Compound, System, Theory, Calculated minimum direct band gap [eV], lab value
rocksalt GaN, at 10 GPa, LDA, 3.696, GaN (P63mc) at ambient pressure: band gap = 3.39 eV (bulk)